First-principles data

| Compound | Symmetry | Method | Reflectance (450 nm) [%] | Reflectance (550 nm) [%] | Reflectance (633 nm) [%] | Reflectance (650 nm) [%] |
|---|---|---|---|---|---|---|
| Hf₄N₃ | I4/mmm | DFT-r2SCAN | 42 | 50 | 59 | 60 |
| TiNbPd | P-3m1 | DFT-r2SCAN | 62 | 67 | 67 | 68 |
| LaMgAu2Zn | I-4m2 | DFT-r2SCAN | 49 | 63 | 63 | 65 |
| CaMgAu2Zn2 | P-3m1 | DFT-r2SCAN | 39 | 68 | 70 | 70 |